Calculated properties

* monoclinic Hf(HPO<sub>4</sub>)<sub>2</sub>·H<sub>2</sub>O in P2<sub>1</sub>/c: r2SCAN+rVV10 formation enthalpy -2.2 eV/atom
* BaCu(TeO3)2 in C2/c: r²SCAN formation enthalpy -1.5 eV/atom
* orthorhombic La<sub>3</sub>Au<sub>9</sub>Ga<sub>2</sub> in Immm: r²SCAN formation enthalpy -0.7 eV/atom
* hexagonal Ba<sub>2</sub>Ag<sub>3</sub>Sn<sub>6</sub> in P-62m: r²SCAN formation enthalpy -0.3 eV/atom
* SrCu2Sb2O4Se2 in I4/mmm: r2SCAN+rVV10 formation enthalpy -1.3 eV/atom
* rhombohedral V<sub>6</sub>Mo in R-3: r²SCAN formation enthalpy 0.0 eV/atom
* tetragonal MgRu<sub>2</sub>Zn in P4mm: r²SCAN formation enthalpy 0.0 eV/atom
* CsCe2Se5 in Cmcm: r2SCAN+rVV10 formation enthalpy -1.8 eV/atom